Calculated properties

crystal  system  theory  remark  ZPE correction to the forward barrier (H) [eV]  forward-barrier shift from zero-point motion with deuterium [eV]  ΔZPE of the reverse barrier with hydrogen [eV]  ΔZPE‡_rev (D) [eV]  change in reaction energy due to zero-point energy, for hydrogen [eV]  reaction ZPE change, products minus reactants, with D [eV]
O-vacancy defect near the interface of an amorphous SiO2 film on amorphous InGaZnO4 (model #2)  1.8 Å into the amorphous SiO2 from interface 1, total charge 0, reaction: Si-Si + HF → Si-F + H-Si  r²SCAN  one path at one site in one model; may include a change elsewhere in the stack; the reactants have a lower arrangement; only H's modes are counted, with one too many at the saddle; not checked against measurements  -0.088  -0.062  -0.050  -0.035  -0.038  -0.027
regular Si–Si bond near the Si(001)/Si4O5N2 interface  0.1 Å into the amorphous Si4O5N2 from interface 2, total charge 0, reaction: Si-Si + HF → Si-F + H-Si  r²SCAN  one path at one site in one model; the reactants have a lower arrangement; only H's modes are counted; not checked against measurements  -0.148  -0.104  -0.103  -0.073  -0.045  -0.032